Computed values

Within r2SCAN+rVV10, hexagonal wurtzite AlN having Mg on 18.8% of its cation sites and compensating vacancies on 6.25% of its N sites (0 GPa, Al<sub>39</sub>Mg<sub>9</sub>N<sub>45</sub> quasirandom supercell, single configuration, one polar domain) (remark: not checked against measurements) is found to have an elastic constant C11 of 311 GPa, an elastic constant C12 of 123 GPa, an elastic constant C13 of 102 GPa, an elastic constant C33 of 243 GPa and an elastic constant C44 of 95 GPa.
Sc-doped rocksalt AlN with 4.17% of the cation sites substituted (unstressed, disorder represented by a single Al<sub>46</sub>Sc<sub>2</sub>N<sub>48</sub> quasirandom cell) was studied in r2SCAN meta-GGA (remark: the same calculation in r2SCAN+rVV10 missed its lab check), where its energy relative to the wurtzite phase equals 320.0 meV per formula unit.
the 16-formula-unit anatase TiO<sub>2</sub> cell containing 1 Ca_Ti and 2 F_O (lowest-energy config. found, stress = 0, SG P-4m2) was studied in r2SCAN+rVV10 (remark: not checked against measurements), where its effective coordination number of Ca equals 6, its largest displacement of Ca from its ideal site equals 0.00 Å, its largest displacement of O from its ideal site equals 0.42 Å and its largest displacement of F from its ideal site equals 0.67 Å.
Within r2SCAN on r2SCAN+rVV10 geometries, one Ne atom in amorphous Si<sub>36</sub>O<sub>75</sub>H<sub>6</sub> cell representing SiO<sub>2</sub> with one OH per six silicon atoms (lowest-energy site in one cell, centered 3.01 Å from the nearest atom of the pristine glass, shortest contact Ne–H 3.01 Å) (remark: not checked against measurements; the glass is a bond-switching model) is found to have a solution energy (from the free gas, negative if bound) of -0.07 eV.
Within RPBE + transition-state theory with r2SCAN vibrations, CuAl (C2/m) (0.2 at.% excess Cu, cell with β = 125°) (remark: the same calculation in r2SCAN missed its lab check on diffusion in compounds; leaves out a mechanism that could be faster; a lower path may exist) is found to have a Arrhenius activation energy at 300 °C of the net-transport (not tracer) diffusivity of whole formula units (along a) of 1.49 eV, a log10 of the net-transport (not tracer) diffusivity of whole formula units in cm²/s at 100 °C (along a) of -21.8, a log10 of the net-transport (not tracer) diffusivity of whole formula units in cm²/s at 300 °C (along a) of -14.5 and a log10 of the net-transport (not tracer) diffusivity of whole formula units in cm²/s at 400 °C (along a) of -12.5.
the gas-phase dissociative electron attachment e⁻ + BCl2(OMe) → BCl(OMe) + Cl⁻ was studied in CCSD(T)//ωB97X-D3(BJ) (remark: not checked against measurements), where its thermochemical threshold energy at 0 K equals 1.61 eV.
Within r2SCAN with HSE06 band edges, Si on O's site in HfZrO4 (P21) (an ordered alloy, on the 2a site with 2 Zr + 1 Hf + 1 O neighbours at a mean 2.21 Å) (remark: a further charge may be stable) is found to have a highest stable charge of 6 e and a lowest stable charge of -2 e.
N on Si's site in beta-Si3N4 (P63/m) (charge 0, spin 1/2, about C1 symmetry, nucleus: Si with 4 N at 1.72 to 1.79 Å, 2.76 Å from the atom with the most spin) was studied in PBEsol on HSE06 geometries (remark: the isotropic part lacks core polarization), where its isotropic ²⁹Si hyperfine coupling a equals -6.25 MHz and its axial ²⁹Si hyperfine coupling b (A∥ = a + 2b) equals -1.47 MHz.
the elementary step CH<sub>3</sub>C(N)CH<sub>2</sub>O* + * → CH<sub>3</sub>C(N)CHO* + H* on Cu(111) was studied in rev-vdW-DF2, where its C-H distance in the transition state (breaking bond) equals 1.57 Å, its magnitude of the transition state's imaginary frequency (rigid slab) equals 872 cm-1, its net Bader charge on the adsorbate in the transition state equals -1.02 e and its zero-point correction to the forward barrier equals -0.19 eV.
Within r2SCAN meta-GGA, H interstitial in amorphous In-Ga-Zn-O (In:Ga:Zn = 1:3:6) (q = +1, hydroxyl with O–Zn = 1.97 Å and O–In = 2.14 Å, next O at 2.25 Å from H) (remark: a learned potential made the glass; this method's wavenumbers just missed their lab check) is found to have a harmonic O-H stretch wavenumber of 3649 cm-1, a O-H bond length of 0.970 Å and a Bader charge of H of 0.58 e.
Within HSE06 + one-dimensional multiphonon theory, rhodium in an interstitial position in monoclinic HfO<sub>2</sub> (P2<sub>1</sub>/c, no. 14) (spin-polarized, total moment 1 μB at charge state 0 and 0 μB at charge state -1) (remark: one charge is never the lowest (negative U); one vibration describes it poorly; such values missed their lab check badly, and real capture can be far faster) is found to have a direct multiphonon capture cross-section at 300 K (electron capture at charge 0) of 1.3e-15 cm², a direct multiphonon capture cross-section at 150 K (electron capture at charge 0) of 2e-15 cm², a direct multiphonon capture cross-section at 450 K (electron capture at charge 0) of 9.9e-16 cm², a direct multiphonon capture coefficient at 300 K (electron capture at charge 0) of 1.2e-08 cm³/s and an activation energy of the capture cross-section near 300 K (electron capture at charge 0) of -0.02 eV.
The reaction [C2H3O2]* + Ru(tmm)(CO)3 → [C2H3O2]Ru(tmm)(CO)2* + CO (Ru(tmm)(CO)3 = tricarbonyl(trimethylenemethane)ruthenium) at a full inhibitor layer of acetic acid (bound by AcOH + OH* → C2H3O2* + H2O; 5.7 per nm²), less one molecule per cell, on wz-CoO(0001) with 5.7 bridging OH nm⁻², as a model of the native oxide on cobalt (simulation cell cross-section 1.40 nm²) was studied in rev-vdW-DF2//r2SCAN+rVV10 (remark: not checked against measurements; this method nearly closes the oxide's gap), where its reaction energy (from the separated reactants to the adsorbed products) equals 0.83 eV and its reaction energy (from the separated reactants to the separated products) equals 1.76 eV.
C on O's site in beta-Ga2O3 (C2/m) (charge +1, spin 1/2, on the O site with 3 Ga at a mean 1.87 Å, about Cs symmetry, nucleus: Ga with 5 O at 1.91 to 2.10 Å and 1 C at 2.27 Å, 2.27 Å from the atom with the most spin) was studied in r2SCAN on HSE06 geometries (remark: this charge is never the stable one; the isotropic part lacks core polarization; in a test radical the isotropic part was over 25% off the all-electron value), where its isotropic ⁶⁹Ga hyperfine coupling a equals 195 MHz and its axial ⁶⁹Ga hyperfine coupling b (A∥ = a + 2b) equals 28.7 MHz.
the gas-phase reaction GeH3(OtBu) → GeH2 + tBuOH was studied in transition-state theory on CCSD(T)//PBE0-D3(BJ) (remark: not checked against measurements), where its log10 of the high-pressure rate constant in s⁻¹ (200 °C) equals -12.4, its log10 of the high-pressure rate constant in s⁻¹ (300 °C) equals -7.9 and its log10 of the high-pressure rate constant in s⁻¹ (400 °C) equals -4.7.
Within detailed balance with unit sticking on optB88-vdW//rev-vdW-DF2, HCHO adsorbed on the Al/Co termination of CoAl(110) (remark: the same calculation in rev-vdW-DF2 missed its lab check on binding energies) is found to have a log10 of the desorption rate constant in s⁻¹ (200 °C) of 0.6, a log10 of the desorption rate constant in s⁻¹ (300 °C) of 3.5 and a log10 of the desorption rate constant in s⁻¹ (400 °C) of 5.6.
Cl on O's site in amorphous In-Ga-Zn oxide (In:Ga:Zn = 1:2:1) (mean over sites) was studied in DD-PBE0 (remark: a learned potential made the glass; not checked against measurements; some of its traps are shallow in r2SCAN, and may ionise in a larger cell), where its transition level below conduction band (+1/-1) equals -0.25 eV.
I (Immm, no. 71) (crystal structure from r²SCAN, cell edges a, b, c in order of increasing length) was studied in r2SCAN + spin-orbit coupling (remark: without dispersion, so weakly bound layers or chains may lie too far apart; the lattice has imaginary phonons at 295 K in one or more functionals), where its ballistic conductance per area (across the (111) plane) equals 0.605 ×10¹⁵ S/m².
wurtzite GaN doped with 8.33% Nd on the cation sites (0 GPa, Ga<sub>44</sub>Nd<sub>4</sub>N<sub>48</sub> quasirandom supercell, single configuration, one polar domain) was studied in r2SCAN+rVV10 (remark: not checked against measurements), where its piezoelectric constant e33 equals 0.96 C/m², its piezoelectric constant e31 equals -0.48 C/m², its piezoelectric constant e15 equals -0.34 C/m² and its piezoelectric constant e31,f of a clamped film equals -0.78 C/m².
The etch step (*O)SiF3 + H2(g) → *OH + SiHF3(g) (H2 breaking the last Si-O back bond; once the site has reacted with 1 HF) on (0001)-oriented α-quartz (SiO<sub>2</sub>) with 9.7 × 10¹⁴ geminal surface hydroxyls per cm² (supercell cross-section 1.44 nm²) was studied in HSE06-D3(BJ)//r2SCAN+rVV10 with a ωB97M-V cluster correction (remark: r2SCAN+rVV10 missed its lab check on barriers), where its activation barrier (from the adsorbed state) equals 2.25 eV, its transition-state energy (relative to the separated reactants) equals 2.16 eV and its reverse barrier (from the adsorbed products) equals 1.51 eV.
Within r2SCAN meta-GGA, Pd (Fm-3m, no. 225) (shear plane (111), shear direction [1-10], remaining stresses zero) (remark: a lower, probably false magnetic state was set aside) is found to have a lowest phonon frequency (over a small supercell's wavevectors without the translations, negative if imaginary, at 15.8% shear strain) of 1.67 THz.
Within r2SCAN-D4//ωB97X-D3(BJ), dissociative ionization of gaseous LaCl<sub>3</sub>(PH<sub>3</sub>) by electron impact to give LaCl<sub>3</sub> + PH<sub>3</sub>⁺ + 2 e⁻ (remark: not checked against measurements) is found to have a thermochemical threshold energy at 0 K of 10.32 eV.
Within scalar-relativistic ωB97M-V, a single gas-phase pair of neutral As and Sn atoms (ΔE = E<sub>pair</sub> − ΣE_atom, lowest electronic state identified) (remark: not checked against measurements) is found to have an interaction energy (0.7 Å apart) of 801.0 eV, an interaction energy (0.8 Å apart) of 490.9 eV, an interaction energy (0.9 Å apart) of 299.4 eV, an interaction energy (1 Å apart) of 184.2 eV, an interaction energy (1.1 Å apart) of 115.5 eV and an interaction energy (1.2 Å apart) of 73.76 eV.
Within HSE06 hybrid DFT, the complex formed by oxygen at the nitrogen position and a nitrogen monovacancy in wurtzite AlN (lowest-energy structure taken separately for each charge) (remark: not checked against measurements) is found to have a relaxation volume (charge -1, Fermi level at the valence band top) of 1.9 Å³, a relaxation volume (charge -1, Fermi level at the conduction band bottom) of -5.1 Å³, a slope of the formation energy with tensile biaxial strain in the (001) plane (charge -1, Fermi level at the valence band top) of 3 meV/%, a slope of the formation energy with tensile strain under uniaxial stress along [100] (charge -1, Fermi level at the valence band top, minimum over orientations) of -39 meV/% and a slope of the formation energy with tensile strain under uniaxial stress along [100] (charge -1, Fermi level at the valence band top, maximum over orientations) of 21 meV/%.
solid Al(thf)Br3 (molecular crystal, space group P21, an ordered model of a disordered crystal) was studied in r2SCAN+rVV10//rev-vdW-DF2 (remark: the same calculation in rev-vdW-DF2 missed its lab check on differences between like compounds; melting and decomposition are ignored), where its log10 of the vapor pressure in Pa (25 °C) equals -2.5, its log10 of the vapor pressure in Pa (75 °C) equals 0.0, its log10 of the vapor pressure in Pa (125 °C) equals 1.9, its log10 of the vapor pressure in Pa (175 °C) equals 3.4 and its sublimation temperature at a vapor pressure of 1 Torr equals 404 K.